First-principles data

OsCs4H6 [#229]; r²SCAN+rVV10; Os 5d PDOS at EF (states/eV/Os atom) 2.62; H 1s PDOS at EF (states/eV/H atom) 0.016
Pd5Sc2Si3 [#36]; DFT-r2SCAN; Sc 3d PDOS at EF (states/eV/Sc atom) 0.76; Pd 4d PDOS at EF (states/eV/Pd atom) 0.23; Si 3p PDOS at EF (states/eV/Si atom) 0.47
Y5Sr [#8]; DFT-r2SCAN; Sr 4d PDOS at EF (states/eV/Sr atom) 0.55; Y 4d PDOS at EF (states/eV/Y atom) 0.93
SnAg3Se2S2 [#5]; r²SCAN+rVV10; Ag 4d PDOS at EF (states/eV/Ag atom) 0.50; Sn 5s PDOS at EF (states/eV/Sn atom) 0.009; Sn 5p PDOS at EF (states/eV/Sn atom) 0.045; Se 4p PDOS at EF (states/eV/Se atom) 1.14; S 3p PDOS at EF (states/eV/S atom) 0.80
Zn7Sr2Si [#115]; DFT-r2SCAN; Sr 4d PDOS at EF (states/eV/Sr atom) 0.77; Zn 3d PDOS at EF (states/eV/Zn atom) 0.009; Si 3p PDOS at EF (states/eV/Si atom) 0.40
TaNb2W [P4/mmm]; DFT-r2SCAN; Ta 5d PDOS at EF (states/eV/Ta atom) 1.01; Nb 4d PDOS at EF (states/eV/Nb atom) 0.90; W 5d PDOS at EF (states/eV/W atom) 0.85
RhCr3B3 [#63]; DFT-r2SCAN; Cr 3d PDOS at EF (states/eV/Cr atom) 0.46; Rh 4d PDOS at EF (states/eV/Rh atom) 0.44; B 2p PDOS at EF (states/eV/B atom) 0.10
Fe8WSc3 [#160]; DFT-r2SCAN; Sc 3d PDOS at EF (states/eV/Sc atom) 0.27; W 5d PDOS at EF (states/eV/W atom) 1.15; Fe 3d PDOS at EF (states/eV/Fe atom) 0.42
PdRh2Nb2 [#12]; DFT-r2SCAN; Nb 4d PDOS at EF (states/eV/Nb atom) 1.10; Rh 4d PDOS at EF (states/eV/Rh atom) 0.50; Pd 4d PDOS at EF (states/eV/Pd atom) 0.39
LiFePt6 [Fm-3m]; DFT-r2SCAN; Fe 3d PDOS at EF (states/eV/Fe atom) 0.46; Pt 5d PDOS at EF (states/eV/Pt atom) 0.71
Ga3Rh4Hf [#123]; DFT-r2SCAN; Hf 5d PDOS at EF (states/eV/Hf atom) 0.28; Rh 4d PDOS at EF (states/eV/Rh atom) 0.36; Ga 4s PDOS at EF (states/eV/Ga atom) 0.050; Ga 4p PDOS at EF (states/eV/Ga atom) 0.21
La2GeSi3 [Pmm2]; DFT-r2SCAN; La 5d PDOS at EF (states/eV/La atom) 0.60; La 4f PDOS at EF (states/eV/La atom) 0.20; Ge 4s PDOS at EF (states/eV/Ge atom) 0.099; Ge 4p PDOS at EF (states/eV/Ge atom) 0.33; Si 3p PDOS at EF (states/eV/Si atom) 0.33
RuMgScY [#99]; DFT-r2SCAN; Y 4d PDOS at EF (states/eV/Y atom) 0.53; Sc 3d PDOS at EF (states/eV/Sc atom) 0.47; Ru 4d PDOS at EF (states/eV/Ru atom) 0.33
Sn5Ca4Ge2 [#10]; DFT-r2SCAN; Ca 3d PDOS at EF (states/eV/Ca atom) 0.28; Sn 5s PDOS at EF (states/eV/Sn atom) 0.053; Sn 5p PDOS at EF (states/eV/Sn atom) 0.36; Ge 4s PDOS at EF (states/eV/Ge atom) 0.057; Ge 4p PDOS at EF (states/eV/Ge atom) 0.24
CoLa2C4 [#72]; DFT-r2SCAN; La 5d PDOS at EF (states/eV/La atom) 0.29; La 4f PDOS at EF (states/eV/La atom) 0.046; Co 3d PDOS at EF (states/eV/Co atom) 0.58; C 2p PDOS at EF (states/eV/C atom) 0.096
nickel carbide (Ni3C) [#182]; DFT-r2SCAN; Ni 3d PDOS at EF (states/eV/Ni atom) 0.62; C 2p PDOS at EF (states/eV/C atom) 0.25
Ga2Zn2La [#139]; DFT-r2SCAN; La 5d PDOS at EF (states/eV/La atom) 0.61; La 4f PDOS at EF (states/eV/La atom) 0.091; Zn 3d PDOS at EF (states/eV/Zn atom) 0.013; Ga 4s PDOS at EF (states/eV/Ga atom) 0.052; Ga 4p PDOS at EF (states/eV/Ga atom) 0.26
Al4Ga2NiLa [#123]; DFT-r2SCAN; La 5d PDOS at EF (states/eV/La atom) 0.21; La 4f PDOS at EF (states/eV/La atom) 0.099; Ni 3d PDOS at EF (states/eV/Ni atom) 0.070; Ga 4s PDOS at EF (states/eV/Ga atom) 0.019; Ga 4p PDOS at EF (states/eV/Ga atom) 0.17; Al 3p PDOS at EF (states/eV/Al atom) 0.12
Rh5InGa4 [P4/mmm]; DFT-r2SCAN; Rh 4d PDOS at EF (states/eV/Rh atom) 0.33; In 5s PDOS at EF (states/eV/In atom) 0.025; In 5p PDOS at EF (states/eV/In atom) 0.16; Ga 4s PDOS at EF (states/eV/Ga atom) 0.042; Ga 4p PDOS at EF (states/eV/Ga atom) 0.12
RhZrHf [#63]; DFT-r2SCAN; Hf 5d PDOS at EF (states/eV/Hf atom) 0.58; Zr 4d PDOS at EF (states/eV/Zr atom) 0.55; Rh 4d PDOS at EF (states/eV/Rh atom) 0.59
PtSr2Ge3 [#25]; DFT-r2SCAN; Sr 4d PDOS at EF (states/eV/Sr atom) 0.32; Pt 5d PDOS at EF (states/eV/Pt atom) 0.30; Ge 4s PDOS at EF (states/eV/Ge atom) 0.014; Ge 4p PDOS at EF (states/eV/Ge atom) 0.32
Cr5Se6S2 [#164]; DFT-r2SCAN; Cr 3d PDOS at EF (states/eV/Cr atom) 0.20; Se 4p PDOS at EF (states/eV/Se atom) 0.28; S 3p PDOS at EF (states/eV/S atom) 0.42
Ca3Pt2P4 [C2/m]; DFT-r2SCAN; Ca 3d PDOS at EF (states/eV/Ca atom) 0.23; Pt 5d PDOS at EF (states/eV/Pt atom) 0.31; P 3p PDOS at EF (states/eV/P atom) 0.35
Au2La5Sb [#140]; DFT-r2SCAN; La 5d PDOS at EF (states/eV/La atom) 1.09; La 4f PDOS at EF (states/eV/La atom) 0.12; Au 5d PDOS at EF (states/eV/Au atom) 0.089; Sb 5s PDOS at EF (states/eV/Sb atom) 0.028; Sb 5p PDOS at EF (states/eV/Sb atom) 0.16
InPdTb [#189]; DFT-r2SCAN; Tb 5d PDOS at EF (states/eV/Tb atom) 1.13; Pd 4d PDOS at EF (states/eV/Pd atom) 0.20; In 5s PDOS at EF (states/eV/In atom) 0.031; In 5p PDOS at EF (states/eV/In atom) 0.88
CrTl4Br7 [#12]; r²SCAN+U+rVV10; Tl 6s PDOS at EF (states/eV/Tl atom) 0.13; Tl 6p PDOS at EF (states/eV/Tl atom) 0.008; Cr 3d PDOS at EF (states/eV/Cr atom) 0.29; Br 4p PDOS at EF (states/eV/Br atom) 0.15
ZnCuPtPd [#216]; DFT-r2SCAN; Pd 4d PDOS at EF (states/eV/Pd atom) 0.096; Pt 5d PDOS at EF (states/eV/Pt atom) 0.11; Cu 3d PDOS at EF (states/eV/Cu atom) 0.11; Zn 3d PDOS at EF (states/eV/Zn atom) 0.007
SnAuTi2 [#139]; DFT-r2SCAN; Ti 3d PDOS at EF (states/eV/Ti atom) 0.38; Au 5d PDOS at EF (states/eV/Au atom) 0.051; Sn 5s PDOS at EF (states/eV/Sn atom) 0.002; Sn 5p PDOS at EF (states/eV/Sn atom) 0.081
YZr2Pt9 [P4/mmm]; DFT-r2SCAN; Y 4d PDOS at EF (states/eV/Y atom) 0.059; Zr 4d PDOS at EF (states/eV/Zr atom) 0.087; Pt 5d PDOS at EF (states/eV/Pt atom) 0.32
Al9Pd2Ca3 [#71]; DFT-r2SCAN; Ca 3d PDOS at EF (states/eV/Ca atom) 0.34; Pd 4d PDOS at EF (states/eV/Pd atom) 0.17; Al 3p PDOS at EF (states/eV/Al atom) 0.29
SnGaPd6Ba2 [#12]; DFT-r2SCAN; Ba 5d PDOS at EF (states/eV/Ba atom) 0.21; Pd 4d PDOS at EF (states/eV/Pd atom) 0.18; Ga 4s PDOS at EF (states/eV/Ga atom) 0.039; Ga 4p PDOS at EF (states/eV/Ga atom) 0.45; Sn 5s PDOS at EF (states/eV/Sn atom) 0.037; Sn 5p PDOS at EF (states/eV/Sn atom) 0.68
Sc5Ge2Bi2 [Cmce]; DFT-r2SCAN; Sc 3d PDOS at EF (states/eV/Sc atom) 1.09; Ge 4s PDOS at EF (states/eV/Ge atom) 0.004; Ge 4p PDOS at EF (states/eV/Ge atom) 0.047; Bi 6s PDOS at EF (states/eV/Bi atom) 0.004; Bi 6p PDOS at EF (states/eV/Bi atom) 0.055